crystal  system  functional  remark  monolayer thickness (from the uncoated surface's top atom to the molecules', not counting H) [Å]
hydroxylated wurtzite ZnO(0001), with 5.6 bridging OH per nm²  ordered monolayer of the aminosilane C14H16F17NSi (O-H* + R-SiMe2(NMe2) → O-SiMe2R* + HNMe2, R = 1H,1H,2H,2H-perfluorodecyl), 2.77 molecules per square nanometre, with 1 in the computational cell  rev-vdW-DF2  this kind of calculation missed its lab check; the polar slab has an unscreened field  12.9
bare Ni(111) substrate  ordered monolayer of the sulfonic acid C12H26O3S (R-SO3H → RSO3* + ½ H2, R = dodecyl), 3.85 molecules per square nanometre, with 1 in the computational cell  rev-vdW-DF2  this kind of calculation missed its lab check  12.8
bare Re(0001) substrate  ordered monolayer of the thiol C8H18S (R-SH → RS* + ½ H2, R = octyl), 4.36 molecules per square nanometre, with 2 in the computational cell  rev-vdW-DF2  this kind of calculation missed its lab check  9.8
bare Co(0001) substrate  ordered monolayer of the phosphonic acid C18H39O3P (R-PO(OH)2 → RPO3* + H2, R = octadecyl), 3.81 molecules per square nanometre, with 1 in the computational cell  rev-vdW-DF2  this kind of calculation missed its lab check  19.0
clean RuAl(110)  ordered monolayer of the phosphonic acid C18H39O3P (R-PO(OH)2 → RPO3H* + ½ H2, R = octadecyl), 3.99 molecules per square nanometre, with 1 in the computational cell  rev-vdW-DF2  this kind of calculation missed its lab check; r2SCAN+rVV10's magnetism here may be an artefact  19.2
clean RuO<sub>2</sub>(110)  ordered monolayer of the phosphonic acid C8H19O3P (R-PO(OH)2 → RPO3H* + H*, R = octyl, H* on a surface anion), 3.4 molecules per square nanometre, with 2 in the computational cell  rev-vdW-DF2  this kind of calculation missed its lab check; r2SCAN+rVV10's magnetism here may be an artefact; without spin, though the layer may be magnetic  8.2
clean rutile GeO<sub>2</sub>(110) slab  ordered monolayer of the sulfonic acid C18H38O3S (R-SO3H → RSO3* + H*, R = octadecyl, H* on a surface anion), 2.8 molecules per square nanometre, with 1 in the computational cell  rev-vdW-DF2  this kind of calculation missed its lab check; sensitive to the slab's thickness  13.9
bare Ru(0001) substrate  ordered monolayer of the alkyne C12H5F17 (R-C≡CH → RCC* + ½ H2, R = 1H,1H,2H,2H-perfluorodecyl), 2.65 molecules per square nanometre, with 1 in the computational cell  rev-vdW-DF2  this kind of calculation missed its lab check  11.3
clean AlN(10-10)  ordered monolayer of the thiol C11H24OS (R-SH → RS* + H*, R = 11-hydroxyundecyl, H* on a surface anion), 2.59 molecules per square nanometre, with 2 in the computational cell  rev-vdW-DF2  this kind of calculation missed its lab check  8.9
clean TiN(100)  ordered monolayer of the carboxylic acid C7H5F9O2 (R-COOH → RCOO* + ½ H2, R = 1H,1H,2H,2H-perfluorohexyl), 3.74 molecules per square nanometre, with 2 in the computational cell  rev-vdW-DF2  this kind of calculation missed its lab check  10.4
clean MgO(100)  ordered monolayer of the amine C12H27N (R-NH2 → RNH2*, R = dodecyl), 3.25 molecules per square nanometre, with 2 in the computational cell  rev-vdW-DF2  this kind of calculation missed its lab check  10.8